First-principles data

DD-r2SCAN gives an iron dopant on a hafnium site in m-HfO2 (total magnetic moment 6 μB for q = +2 and 5 μB for q = +1) (remark: the same atoms are lower as another defect; the spin is unsure; the host itself traps this carrier about as well) a (+/2+) double donor level above the valence band of 0.76 eV and a (+/2+) double donor level below the conduction band of 5.82 eV.
In experiments on SiC (3C, F-43m), the defect level above the valence band is 350 meV (for B, shallow acceptor, Si site) and the defect level above the valence band is 0.735 eV (for B, 300 K, acceptor). r2SCAN with HSE06 band edges + a hydrogenic model with r2SCAN's band mass gives a boron dopant on a silicon site in 3C-SiC (space group F-43m, cubic) (remark: this method missed its lab check) a (−/0) acceptor level above the valence band of 0.18 eV and a (−/0) acceptor level below the conduction band of 2.05 eV.
r2SCAN+rVV10 gives Ga_Mo point defect in suspended monolayer 2H-MoS2 (remark: such values missed their lab check) a (2−/−) double acceptor level above the valence band of 1.96 eV, a (2−/−) double acceptor level below the conduction band of -0.19 eV and a position of the -1/-2 defect transition level relative to E_vac of -4.20 eV.
r2SCAN with HSE06 band edges gives Ir on Si's site in α-Si3N4 (space group P31c) (on the 6c site with 4 N neighbours at a mean 1.74 Å) (remark: not converged with the cell's size; spin-orbit coupling matters here, and is left out; less sure for a partly filled d or f shell; a charge may not be stable; the carriers may be the host's own; the host's gap may be too narrow) a (+/2+) double donor level above the valence band of 0.06 eV and a (+/2+) double donor level below the conduction band of 6.07 eV.